{"formula": "amorphous-phase InGaZnO4", "case": "one H2 molecule, lowest-energy site in one cell, centered 2.04 Å from the nearest atom of the pristine glass, shortest contact H–O 1.99 Å", "xc": "r2SCAN on r2SCAN+rVV10 geometries", "remark": "not checked against measurements; a learned potential made the glass; bonds of the glass change; for the intact gas, which may also react with the glass", "ΔE_sol (free gas → dissolved state, negative if exothermic) [eV]": 0.36}
{"formula": "gaseous Hf(OEt)4", "case": "name: tetraethoxohafnium", "xc": "r2SCAN-D4//ωB97X-D3(BJ)", "remark": "not checked against measurements; the ion is at best metastable", "AEA [eV]": -0.59, "first VDE of the corresponding monoanion [eV]": 1.25}
{"formula": "the gas-phase ion-pair formation e⁻ + S(OH)(OEt) → S(OH)⁻ + OEt⁺ (rearranged) + e⁻", "xc": "B2GP-PLYP-D3(BJ)//ωB97X-D3(BJ)", "remark": "not checked against measurements", "minimum energy thermochemically required for the reaction at 0 K [eV]": 7.45}
{"formula": "gas-phase dissociative ionization e⁻ + Te(vinyl)Cl → TeCl⁺ + C2H3 + 2 e⁻", "xc": "r2SCAN-D4//ωB97X-D3(BJ)", "remark": "not checked against measurements", "minimum energy thermochemically required for the reaction at 0 K [eV]": 11.24}
{"formula": "NH2/OH/NH-terminated a-Si2N2O (1.7, 3.4 and 3.4 groups/nm², respectively)", "case": "etch step (*NH)2(*O)SiF + HF(g) + H2O(g) → (*NH)2SiF2 + *OH + H2O(g) (HF breaking the Si-O back bond, with H2O as the proton's relay), site: Si, initial bonds (Å): F 1.59, O 1.64, N 1.69, N 1.71, bond broken: 1.64 Å, cell area: 1.18 nm²", "xc": "rev-vdW-DF2//r2SCAN+rVV10", "remark": "not checked against measurements; one patch of a glass that a learned potential made; one site of one small amorphous model; the surface is metastable, as it has a lower form", "energy of co-adsorption of both molecules prior to reaction (exothermic negative) [eV]": -1.16}
{"formula": "the reaction Co(CO)2(NO)* → Co(CO)(NO)* + CO* on Co(0001)", "xc": "RPBE//rev-vdW-DF2", "forward activation barrier from the adsorbed reactant [eV]": 1.03}
{"formula": "Σ = 29 [11-2] (423) symmetrical tilt boundary of f.c.c. rhodium", "xc": "DFT (PBEsol)", "remark": "the same calculation in r2SCAN missed its lab check", "excess energy of the grain boundary per unit area [J m⁻²]": 1.513}
{"formula": "interstitial As at the Σ19 (331)[1-10] symmetric tilt grain boundary in diamond-cubic Si", "case": "charge 0, one solute atom per 0.97 nm²", "xc": "DFT (PBEsol)", "remark": "not checked against measurements", "E_seg at the most stable segregation site, relative to an interstitial site in bulk Si (negative if bound) [eV]": -1.59}
{"formula": "the gas-phase dissociation Sn(NH2)3 → Sn(NH2)2 + NH2", "xc": "B2GP-PLYP-D3(BJ)//ωB97X-D3(BJ)", "remark": "not checked against measurements", "bond dissociation energy (BDE) at 0 K [eV]": 1.15}
{"formula": "free-standing (100) slab of nonpolar orthorhombic (Pbcn) Hf0.5Zr0.5O2 with 6 cation layers", "case": "indexed with a = 4.9 Å, b = 5.7 Å, c = 5.2 Å, alternating Hf/Zr layers, coverage of 2 H2O per 30 Å² surface cell on each side", "xc": "HSE06 on r2SCAN+rVV10 geometries", "remark": "not checked against measurements; sensitive to the arrangement of H; the k-mesh can miss a band edge", "E_vac − E_VBM averaged over both surfaces [eV]": 8.31, "EA (average of both surfaces) [eV]": 1.88, "calculated band gap E_g (counting any surface states) [eV]": 6.43}
{"formula": "dissociation step *CCCCC → *CCC + *C2 on the (100) facet of CoSi terminated by both Co and Si", "xc": "rev-vdW-DF2", "remark": "not checked against measurements", "energy of reaction with all species adsorbed separately [eV]": -0.04}
{"formula": "O vacancy near the SiO2/polar-GaN interfaces", "case": "4.4 Å into amorphous SiO2 from interface 1 (Ga face, (0001), of GaN), site bonded to 2 Si, E_F at the GaN VBM, relative to O2 molecules", "xc": "HSE06 hybrid DFT", "remark": "one site in one model; a nearby site is lower; a lower state of another sort isn't counted; not checked against measurements", "formation energy, charge state +1 [eV]": 4.36}